Formula & Space group & System & Functional & Result \\
\hline
InGeSe3 & P-31m, no. 162 & interstitial Ni (Ni(i)) & the study of a defect (r2SCAN+rVV10, against HSE06's band edges) & defect formation energy at mid-gap under the most favorable growth conditions 0.60 eV; interstitial formation energy at mid-gap (elemental reference) 0.26 eV \\
β-SiB3 & - & interstitial O (O(i)) & the study of a defect (r2SCAN, against HSE06's band edges) & defect formation energy at mid-gap under the most favorable growth conditions 1.23 eV; interstitial formation energy at mid-gap (elemental reference) -3.70 eV \\
weberite-type La3TaO7 & - & interstitial Ni (Ni(i)) & the study of a defect (r2SCAN, against HSE06's band edges) & defect formation energy at mid-gap under the most favorable growth conditions 0.50 eV; interstitial formation energy at mid-gap (elemental reference) 0.50 eV \\
Ba2CdTe3 & Pnma, no. 62 & K substitutional on Ba (K(Ba)) & the study of a defect (r2SCAN+rVV10, against HSE06's band edges, with one trapped carrier's self-interaction removed) & defect formation energy at mid-gap under the most favorable growth conditions -0.30 eV \\
zinc-blende CdSe & - & Cd interstitial (Cd(i)) & the study of a defect (r2SCAN, against HSE06's band edges) & defect formation energy at mid-gap under the most favorable growth conditions 0.27 eV; interstitial formation energy at mid-gap (elemental reference) 0.27 eV \\
ordered In1.5Ga0.5O3 & Ia-3, no. 206 & interstitial Fe (Fe(i)) & the study of a defect (r2SCAN, against HSE06's band edges) & defect formation energy at mid-gap under the most favorable growth conditions -0.30 eV; interstitial formation energy at mid-gap (elemental reference) -0.30 eV \\
NbSe2Cl2 & P-1, no. 2 & Hf substitutional on Nb (Hf(Nb)) & the study of a defect (r2SCAN+rVV10, against HSE06's band edges) & defect formation energy at mid-gap under the most favorable growth conditions 0.80 eV \\
ordered Hf0.875Zr0.125O2 & I-4m2, no. 119 & interstitial H (H(i)) & the study of a defect (r2SCAN, against HSE06's band edges) & defect formation energy at mid-gap under the most favorable growth conditions 1.33 eV \\
ZnAlAsSe & R3m, no. 160 & Pt substitutional on Al (Pt(Al)) & the study of a defect (r2SCAN, against HSE06's band edges) & defect formation energy at mid-gap under the most favorable growth conditions 3.23 eV \\
TiSnO4 & Cmmm & Ni on Ti's site & the study of a defect (r2SCAN, against HSE06's band edges) & defect formation energy at mid-gap under the most favorable growth conditions 1.61 eV \\
Sc2GeTe4 & C2/m, no. 12 & Sn substitutional on Sc (Sn(Sc)) & the study of a defect (r2SCAN+rVV10, against HSE06's band edges) & defect formation energy at mid-gap under the most favorable growth conditions 0.23 eV; defect formation energy E_f (most stable site, E_F at mid-gap, growth conditions favoring the defect) 0.23 eV \\
BeTe & F-43m, no. 216 & P substitutional on Te (P(Te)) & the study of a defect (r2SCAN, against HSE06's band edges) & defect formation energy at mid-gap under the most favorable growth conditions 0.05 eV \\
BaSr2O3 & P-3m1, no. 164 & interstitial F (F(i)) & the study of a defect (r2SCAN, against HSE06's band edges) & defect formation energy at mid-gap under the most favorable growth conditions 1.61 eV; interstitial formation energy at mid-gap (elemental reference) -2.46 eV \\
M-YTaO4 & C2/c & interstitial Li & the study of a defect (r2SCAN, against HSE06's band edges, with one trapped carrier's self-interaction removed) & defect formation energy at mid-gap under the most favorable growth conditions -0.32 eV; interstitial formation energy at mid-gap (elemental reference) -1.38 eV \\
Mg3V2O8 & Cmce, no. 64 & Sn substitutional on vanadium (Sn(V)) & the study of a defect (r2SCAN, against HSE06's band edges, with one trapped carrier's self-interaction removed) & defect formation energy at mid-gap under the most favorable growth conditions 1.70 eV \\
AgCdGaTe3 & Cm, no. 8 & Zn substitutional on Ga (Zn(Ga)) & the study of a defect (r2SCAN, against HSE06's band edges) & defect formation energy at mid-gap under the most favorable growth conditions -0.01 eV \\
moganite (SiO2) & - & interstitial F (F(i)) & the study of a defect (r2SCAN, against HSE06's band edges, with one trapped carrier's self-interaction removed) & defect formation energy at mid-gap under the most favorable growth conditions 1.43 eV; interstitial incorporation energy of fluorine from its elemental phase, with the Fermi level at the centre of the band gap -1.12 eV \\
CuSCN & P63mc, no. 186 & Se substitutional on S (Se(S)) & the study of a defect (r2SCAN, against HSE06's band edges) & defect formation energy at mid-gap under the most favorable growth conditions 0.37 eV \\
CdInPSe & R3m, no. 160 & Ag substitutional on In (Ag(In)) & the study of a defect (r2SCAN+rVV10, against HSE06's band edges) & defect formation energy at mid-gap under the most favorable growth conditions 2.36 eV \\
ordered Mg0.5Zn0.5Se & Pmn21, no. 31 & Sb substitutional on Se (Sb(Se)) & the study of a defect (r2SCAN+rVV10, against HSE06's band edges) & defect formation energy at mid-gap under the most favorable growth conditions 1.29 eV; defect formation energy E_f (most stable site, E_F at mid-gap, growth conditions favoring the defect) 1.29 eV \\
1T-ZrS2 & P-3m1, no. 164 & Lu substitutional on Zr (Lu(Zr)) & the study of a defect (r2SCAN+rVV10, against HSE06's band edges) & defect formation energy at mid-gap under the most favorable growth conditions 0.62 eV \\
TeSO4 & Cc & Fe on Te's site & the study of a defect (r2SCAN, against HSE06's band edges) & defect formation energy at mid-gap under the most favorable growth conditions 1.39 eV \\
CuHg2AlSe4 & I-4, no. 82 & interstitial Br (Br(i)) & the study of a defect (r2SCAN, against HSE06's band edges) & defect formation energy at mid-gap under the most favorable growth conditions 2.11 eV; interstitial formation energy at mid-gap (elemental reference) 1.03 eV \\
BaNd2S4 & Pnma, no. 62 & P substitutional on S (P(S)) & the study of a defect (r2SCAN+rVV10, against HSE06's band edges) & defect formation energy at mid-gap under the most favorable growth conditions 1.31 eV \\
TlI-type SnS & - & interstitial H (H(i)) & the study of a defect (r2SCAN+rVV10, against HSE06's band edges) & defect formation energy at mid-gap under the most favorable growth conditions 1.51 eV \\
ZnBe3Se4 & P-43m, no. 215 & Si substitutional on Se (Si(Se)) & the study of a defect (r2SCAN, against HSE06's band edges, with one trapped carrier's self-interaction removed) & defect formation energy at mid-gap under the most favorable growth conditions 2.78 eV \\
Sb2Se2S & R-3m, no. 166 & Pb substitutional on Sb (Pb(Sb)) & the study of a defect (r2SCAN+rVV10, against HSE06's band edges) & defect formation energy at mid-gap under the most favorable growth conditions -0.10 eV \\
CdZn2Se3 & Cc, no. 9 & As substitutional on Se (As(Se)) & the study of a defect (r2SCAN+rVV10, against HSE06's band edges, with one trapped carrier's self-interaction removed) & defect formation energy at mid-gap under the most favorable growth conditions 0.65 eV; defect formation energy E_f (most stable site, E_F at mid-gap, growth conditions favoring the defect) 0.65 eV \\
Ag2CuPTe4 & I-4, no. 82 & interstitial Li (Li(i)) & the study of a defect (r2SCAN+rVV10, against HSE06's band edges) & defect formation energy at mid-gap under the most favorable growth conditions 0.60 eV; interstitial formation energy at mid-gap (elemental reference) -1.16 eV \\
AlSiCN & P3m1, no. 156 & interstitial S (S(i)) & the study of a defect (r2SCAN, against HSE06's band edges) & defect formation energy at mid-gap under the most favorable growth conditions 7.07 eV; interstitial formation energy at mid-gap (elemental reference) 5.97 eV \\
TlAgS & Pnma, no. 62 & interstitial H (H(i)) & the study of a defect (r2SCAN, against HSE06's band edges) & defect formation energy at mid-gap under the most favorable growth conditions 1.04 eV \\
Mg2GeO4 & Pnma, no. 62 & In substitutional on Ge (In(Ge)) & the study of a defect (r2SCAN, against HSE06's band edges, with one trapped carrier's self-interaction removed) & defect formation energy at mid-gap under the most favorable growth conditions 2.38 eV \\